Simulation summary

crystal	case	theory	remark	free-surface segregation energy, ΔE_seg^FS, relative to substitutional solute in bulk Mo, for the lowest-energy site on either fracture surface (negative = segregation favored) [eV]
zinc solute at the Σ5 (210)[001] coincidence-site-lattice symmetric tilt boundary in bcc molybdenum	A = 0.89 nm² per solute	r2SCAN	not checked against measurements	-1.86